DFT results

Calculations on the hexagonal Ti$_{5}$Si$_{3}$(0001)/hexagonal MoTe$_{2}$(0001) interface with r²SCAN+rVV10 with HSE06 band edges (remark: this method failed a lab check: a barrier's change between two metals on one substrate) yield an electron barrier of 0.53 eV and a hole barrier of 0.68 eV.